formula & space group & functional & result \\
\hline
C12H8CdN8 & C2/c & r2SCAN+rVV10 & bulk modulus 17 GPa \\
FeNiSi & Pnma & DFT-r2SCAN & plasma energy ħω_p 1.84 eV; rms band velocity at the Fermi level 2.07 ×10⁵ m/s; bulk resistivity × electron mean free path 32.9 ×10⁻¹⁶ Ω m²; smallest intraband plasma frequency 1.55 eV; maximum Drude plasma frequency 1.98 eV; product of resistivity and electron mean free path along the most favourable axis 27.7 ×10⁻¹⁶ Ω m² \\
Sr3Pd2Sn2 & Pbcm & DFT-r2SCAN & nearest-neighbour Pd–Sn distance 2.76 Å; nearest-neighbour Sr–Pd distance 3.12 Å; nearest-neighbour Sr–Sn distance 3.28 Å \\
Zr3SnS & Pnma & DFT-r2SCAN & spectral width of the hyperbolic regime 0.00 eV; mean imaginary dielectric constant ε₂ due to interband transitions at wavelengths of 800 to 2500 nm 41 \\